Within r2SCAN, cobalt on the ruthenium site in rutile ruthenia (dopant: Co, 12.5%) is found to have a density of states within about 0.4 eV of the Fermi level of 0.578 states/eV per atom.